Calculated properties

Crystal; Space group; System; Functional; Remark; Result; observed
TaGe2; P6_222; +3% [0001] uniaxial strain, lateral dimensions fixed; optB88-vdW; -; "DOS within ~0.2 eV of EF 0.412 states/eV per atom; uniaxial normal stress (compression negative) 9.958 GPa"; -
VSnSe4; P-3m1; ε_[11-20] = +0.75%, uniaxial; PBE+D3(BJ); -; "DOS within ~0.2 eV of EF 0.440 states/eV per atom; spin polarization near EF 69.77 %; largest local magnetic moment (spin contribution) 1.259 μB; energy relative to the unstrained structure 0.295 meV/atom; uniaxial normal stress (compression negative) 0.506 GPa"; -
bcc Nb; -; -; revPBE; -; "DOS within ~0.2 eV of EF 1.539 states/eV per atom; Fermi-surface average of vF 5.543 10⁵ m/s"; -
ordered Cd0.5Zn0.5S0.5Se0.5; Amm2; in the unit cell of PbZnSSe; rev-vdW-DF2; -; "DOS within ~0.2 eV of EF 0.215 states/eV per atom; Fermi-surface average of vF 3.920 10⁵ m/s"; -
NiAs-type CrTe; -; -; vdW-DF-C09; -; "DOS within ~0.2 eV of EF 0.578 states/eV per atom; spin polarization near EF 33.82 %; largest local magnetic moment (spin contribution) 3.845 μB"; ordered moment = 2.45 μB (NiAs type, for Cr)
MnFePt6; Fm-3m; -; AM05; -; "DOS within ~0.2 eV of EF 0.883 states/eV per atom; spin polarization near EF -3.05 %; largest local magnetic moment (spin contribution) 3.785 μB"; -
Ta2Nb2CN3; P3m1; +1.5% biaxial strain in (0001), no Poisson relaxation; GGA-PBE; -; "DOS within ~0.2 eV of EF 0.276 states/eV per atom; energy relative to the unstrained structure 11.29 meV/atom; mean in-plane stress (negative in compression) 11.02 GPa"; -
ZrMoCN; P3m1; -; DFT-LDA; -; "DOS within ~0.2 eV of EF 0.733 states/eV per atom; Fermi-surface average of vF 3.076 10⁵ m/s"; -
MoReSe4; P-6m2; under 4.5 GPa pressure; DFT-LDA; -; DOS within ~0.2 eV of EF 0.468 states/eV per atom; -
1T-PdTe2; -; -; GGA-PBE; -; "DOS within ~0.2 eV of EF 0.476 states/eV per atom; Fermi-surface average of vF 6.124 10⁵ m/s"; -
Se; C2/m; -; DFT-LDA; doubtful: the k-mesh, or the interpolation on it, may be too coarse; DOS within ~0.2 eV of EF 0.159 states/eV per atom; -
Na5SbF2; P4/mmm; under 12 GPa pressure; GGA-PBE; -; DOS within ~0.2 eV of EF 0.253 states/eV per atom; -
Ta3W3C2N; P3; -; MS2; -; DOS within ~0.2 eV of EF 0.389 states/eV per atom; -
CuGaS2; P4/mmm; -1.6% uniaxial strain along [001]; PBEsol+D3; -; "DOS within ~0.2 eV of EF 0.369 states/eV per atom; Fermi-surface average of vF 7.054 10⁵ m/s"; -
Mg2LiPd; Fm-3m; -; WC; -; "DOS within ~0.2 eV of EF 0.400 states/eV per atom; Fermi-surface average of vF 8.320 10⁵ m/s"; -
WVO4; P-6m2; -; PBE+D3(BJ); -; "DOS within ~0.2 eV of EF 0.311 states/eV per atom; spin polarization near EF -61.16 %; largest local magnetic moment (spin contribution) 0.548 μB"; -